Compound & Space group & System & Method & Remark & Result \\
\hline
Al3Co4Ge & Pmmm & (001)-oriented surface & RPBE & - & RPBE-calculated nitrogen adsorption energy ΔE_N* -0.32 eV \\
ZrLaSbO6 & P312 & NM calculation & r²SCAN & - & atomic volume 14.5 A^3/atom \\
MgB4 & Pnma & - & DD-r2SCANH & - & smallest vertical gap relative to the band gap Eg, both from DD-r2SCANH 0.44 eV \\
Ag4MgSc3 & P4/mmm & (104)-oriented surface & r²SCAN & - & surface energy γ 1.18 J/m² \\
Lu3Pd2Ga9 & Immm & (012) surface & r²SCAN & perhaps lowered by a distortion & surface energy γ 1.10 J/m² \\
B2 TiCo & Pm-3m & - & r2SCAN, for its lowest face & - & γs 2.30 J/m²; workfunction ϕ 4.17 eV \\
Cd2SnSiP4 & I-4 & Tm on Sn's site & a hydrogen-like model (on r2SCAN's band mass) & a hydrogen-like estimate & EA − EV 0.03 eV; trap depth of the deepest defect level, relative to the nearest band edge 0.03 eV \\
CuTi2Si2 & C2/m & - & r²SCAN & - & enthalpy of formation -0.63 eV atom⁻¹ \\
chalcopyrite SnMgAs2 & - & - & DFT-LDA & - & shear modulus 23 GPa; Young's modulus of elasticity 59 GPa \\
SrMgGe & Pnma & - & r²SCAN & - & atomic volume 25.7 A^3/atom \\
Ca2BeSi2O7 & P-421m & - & r²SCAN & - & bulk modulus 118 GPa \\
CuHfGe & I4/mmm & - & GGA-PBEsol & - & average energy of a set of vacancies 2.23 eV \\